Simulation summary

Task: estimate the r2SCAN result for a (311)-oriented ordered Hf$_{0.5}$Ti$_{0.5}$W$_{2}$ surface (F$\bar{4}$3m) (remark: on the second side of (311), O next to Hf, H to Hf, Ti and W).
Answer: energy of H2O's fragments side by side in r2SCAN -2.67 eV

Task: estimate the r2SCAN result for a (110)-oriented ordered Hf$_{0.5}$Zr$_{0.5}$Zn surface (Fm$\bar{3}$m) (remark: on (110), O next to Hf and Zr, H to Hf, Zn and Zr).
Answer: energy of H2O's fragments side by side in r2SCAN -3.45 eV

Task: estimate the r2SCAN result for a (10$\bar{1}$0)-oriented Sn$_{2}$InCo$_{3}$ surface (P6/mmm) (remark: on (10−10), next to Co and In).
Answer: energy of H2O's fragments side by side in r2SCAN -0.84 eV

Q: What does r2SCAN give for the (010) surface of Zr3Bi2Te (Cmcm) (remark: on (010), next to Zr)?
A: The energy of H2O's fragments side by side in r2SCAN is -3.41 eV.

Q: What does r2SCAN give for the (010) surface of Ti3MoNi (Cmcm) (remark: on (010), next to Ti)?
A: The energy of H2O's fragments side by side in r2SCAN is -3.21 eV.

Task: estimate the r2SCAN result for a (0001)-oriented Nb$_{2}$C surface (P$\bar{3}$m1) (remark: on (0001), next to Nb).
Answer: energy of H2O's fragments side by side in r2SCAN -2.90 eV

Task: estimate the r2SCAN result for a (103)-oriented RuMn$_{2}$V$_{3}$ surface (P4/mmm) (remark: on (103), next to Mn and V).
Answer: energy of H2O's fragments side by side in r2SCAN -2.48 eV

Q: What does r2SCAN give for a (111)-oriented Pd$_{3}$Co surface (Pm$\bar{3}$m) (remark: on (111), next to Co and Pd)?
A: The energy of H2O's fragments side by side in r2SCAN is -0.43 eV.